[DFT (r2SCAN)] Zn4Se3S (R3m): sulfur electric field gradient (Vzz) = -1.64 ×10²¹ V/m², asymmetry parameter of the electric field gradient at S = 0.00, S quadrupolar coupling magnitude = 2.75 MHz, S NQR frequency ν_NQR (highest line) = 1.37 MHz
[DFT (r2SCAN)] TlRu(PO4)2 (R-3): thallium electric field gradient (Vzz) = 8.65 ×10²¹ V/m², asymmetry parameter of the electric field gradient at Tl = 0.01, ruthenium electric field gradient (Vzz) = -1.48 ×10²¹ V/m², asymmetry parameter of the electric field gradient at Ru = 0.44, Ru quadrupolar coupling magnitude = 16.5 MHz, Ru NQR frequency ν_NQR (highest line) = 4.78 MHz
[r²SCAN+rVV10] Rb4BiPu3Se8 (R-3m): bismuth electric field gradient (Vzz) = -9.03 ×10²¹ V/m², asymmetry parameter of the electric field gradient at Bi = 0.00, Bi quadrupolar coupling magnitude = 92.1 MHz, Bi NQR frequency ν_NQR (highest line) = 15.3 MHz
[r²SCAN+rVV10] Sn2SbSe6 (C2/m): tin electric field gradient (Vzz) = 0.93 ×10²¹ V/m², asymmetry parameter of the electric field gradient at Sn = 0.14, antimony electric field gradient (Vzz) = -1.46 ×10²¹ V/m², asymmetry parameter of the electric field gradient at Sb = 0.72, Sb quadrupolar coupling magnitude = 19.1 MHz, Sb NQR frequency ν_NQR (highest line) = 5.29 MHz
[r²SCAN+rVV10] TlAgPbCl4 (P21/m): thallium electric field gradient (Vzz) = -9.14 ×10²¹ V/m², asymmetry parameter of the electric field gradient at Tl = 0.95, silver electric field gradient (Vzz) = -6.90 ×10²¹ V/m², asymmetry parameter of the electric field gradient at Ag = 0.17, lead electric field gradient (Vzz) = -11.1 ×10²¹ V/m², asymmetry parameter of the electric field gradient at Pb = 0.93
[DFT (r2SCAN)] CaYPd5P2 (P4/mmm): calcium electric field gradient (Vzz) = 0.59 ×10²¹ V/m², asymmetry parameter of the electric field gradient at Ca = 0.00, Ca quadrupolar coupling magnitude = 0.580 MHz, Ca NQR frequency ν_NQR (highest line) = 0.124 MHz, yttrium electric field gradient (Vzz) = -5.68 ×10²¹ V/m², asymmetry parameter of the electric field gradient at Y = 0.00
[DFT (r2SCAN)] Ti2Mo4Ga3C3 (C2/c): titanium electric field gradient (Vzz) = -0.75 ×10²¹ V/m², asymmetry parameter of the electric field gradient at Ti = 0.63, Ti quadrupolar coupling magnitude = 4.46 MHz, Ti NQR frequency ν_NQR (highest line) = 0.917 MHz
[DFT (r2SCAN)] ScCoNiP2 (I-4m2): phosphorus electric field gradient (Vzz) = 4.79 ×10²¹ V/m², asymmetry parameter of the electric field gradient at P = 0.19
[DFT (r2SCAN)] CsCrO3F (Cc): cesium electric field gradient (Vzz) = -3.22 ×10²¹ V/m², asymmetry parameter of the electric field gradient at Cs = 0.08, Cs quadrupolar coupling magnitude = 0.267 MHz, Cs NQR frequency ν_NQR (highest line) = 0.057 MHz, chromium electric field gradient (Vzz) = 4.82 ×10²¹ V/m², asymmetry parameter of the electric field gradient at Cr = 0.14
[DFT (r2SCAN)] CuAg4Au5 (P4/mmm): copper electric field gradient (Vzz) = -0.80 ×10²¹ V/m², asymmetry parameter of the electric field gradient at Cu = 0.00, Cu quadrupolar coupling magnitude = 4.27 MHz, Cu NQR frequency ν_NQR (highest line) = 2.14 MHz
[DFT (r2SCAN)] cubic Ti3Sb: titanium electric field gradient (Vzz) = -1.35 ×10²¹ V/m², asymmetry parameter of the electric field gradient at Ti = 0.00, Ti quadrupolar coupling magnitude = 8.06 MHz, Ti NQR frequency ν_NQR (highest line) = 1.73 MHz, antimony electric field gradient (Vzz) = 0.00 ×10²¹ V/m²
[r²SCAN+U+rVV10] CaPbMnBr6 (P-31c): calcium electric field gradient (Vzz) = 0.51 ×10²¹ V/m², asymmetry parameter of the electric field gradient at Ca = 0.00, Ca quadrupolar coupling magnitude = 0.507 MHz, Ca NQR frequency ν_NQR (highest line) = 0.109 MHz, lead electric field gradient (Vzz) = 0.53 ×10²¹ V/m², asymmetry parameter of the electric field gradient at Pb = 0.00